DFT results

| Crystal | Symmetry | System | Functional | Result |
|---|---|---|---|---|
| orthorhombic CClN | Pmmn, #59 | in the CBrN lattice | evGW@r²SCAN | calculated VBM–CBM gap 10.98 eV |
| tetragonal HfSi5N8 | I-4, #82 | +2% biaxial strain parallel to (001) | GFN1-xTB (tight binding) | volume 11.2 Å³ per atom |